HfIrH [Cmcm], no spin
functional: DFT (r2SCAN)
energy of formation: -0.6 eV per atom

C2NS2Cl3 [P2_1]
functional: r²SCAN+D4
theoretical band gap: 1.6 eV